DFT results

1. tetragonal SrCaW2O8 (I-4): SCAN+rVV10 energy of mixing ΔE_mix (reference states: SrWO4 and CaWO4, both in space group I41/a) 8.325 meV/atom